Computed values

[r2SCAN, from the optical spectrum] ZnAl in P63/mmc: plasma energy of the free electrons = 8.15 eV